DFT results

Task: estimate the r2SCAN result for NbMn [Pm-3m, #221].
Answer: interband part of Im ε(ω) at a photon energy of 0.5 eV 5.1, interband part of Im ε(ω) at a photon energy of 0.75 eV 4.0, interband part of Im ε(ω) at a photon energy of 1 eV 15, interband part of Im ε(ω) at a photon energy of 1.25 eV 26, interband part of Im ε(ω) at a photon energy of 1.5 eV 36 and interband part of Im ε(ω) at a photon energy of 2 eV 50

Q: What does r2SCAN+rVV10 give for La4AsPTe2 [P2/m, #10]?
A: The C11 is 115 GPa, the C12 is 34.8 GPa, the C13 is 51.5 GPa, the C22 is 115 GPa, the C23 is 51.6 GPa and the C33 is 99.1 GPa.

Q: What does r2SCAN give for Sc8CTe3S3 [R-3m, #166]?
A: The bulk resistivity times mean free path along the axis where the product is largest is 73.6 ×10⁻¹⁶ Ω m².

Q: What does r2SCAN + spin-orbit coupling give for matlockite lead chlorofluoride?
A: The VB spin splitting is 0.00 meV, the valence-band linear Rashba/Dresselhaus spin-splitting coefficient is 0.00 eV Å, the conduction-electron spin splitting is 0.00 meV and the spin-splitting coefficient α for conduction electrons is 0.00 eV Å.

Q: What does r2SCAN+rVV10 give for C8H16N2O2S2 [P21/c]?
A: The electron effective mass is 4.10 mₑ.

Task: estimate the r2SCAN result for Zr3CoRh2 [Cmmm, #65].
Answer: V/N 17.3 Å^3/atom

Q: What does r2SCAN give for Y3Mg7Ru [P63/mmc]?
A: The V/N is 24.8 Å^3/atom.

Q: What does HSE06 give for Cs2Rb2RhO4 [C2/m, #12]?
A: The calculated direct gap Eg^dir is 2.48 eV.

Q: What does r2SCAN+rVV10 give for C22H18CuEr2N2O18 [P-1, #2]?
A: The m*_DOS,h is 7.1 mₑ, the VB effective density of states at room temperature is 4.8e+20 cm⁻³, the splitting between the top valence band and the next same-spin band is 0.69 eV and the energy separation between the spin-up and spin-down valence-band maxima is 0.31 eV.

Q: What does HSE06 give for La3YFe4O12 [Pm, #6]?
A: The largest absolute integrated magnetization in any Fe atomic sphere is 3.98 μ_B.

Q: What does r2SCAN give for TiV2B [Cmcm]?
A: The C_abs/V of a small sphere in water (400–700 nm) is 11 μm²/μm³ and the C_abs/V of a small sphere in water (700–1350 nm) is 4.1 μm²/μm³.

Q: What does r2SCAN give for K2MgU3O11 [R-3c, #167]?
A: The first-neighbor distance r(U–O) is 1.91 angstrom, the first-neighbor distance r(Mg–O) is 2.14 angstrom and the first-neighbor distance r(K–O) is 2.77 angstrom.

Task: estimate the r2SCAN result for Ir2MoSi [P4/mmm, #123].
Answer: position of the reflectivity dip 690 nm and dip reflectance 51 %

Task: estimate the r2SCAN result for Ba2CaBi2CuF14 [C2/c, #15].
Answer: splitting between the top valence band and the next same-spin band 0.00 eV and energy separation between the spin-up and spin-down valence-band maxima 0.61 eV

Task: estimate the r2SCAN result for Sr2PtGe2 [C2/m, #12].
Answer: average Bader charge of Sr 1.35 e, average Bader charge of Pt -1.35 e and average Bader charge of Ge -0.67 e

Q: What does r2SCAN+rVV10 give for BaSnP2 [C2/c, #15]?
A: The calculated lowest direct bandgap including spin-orbit interaction is 1.22 eV.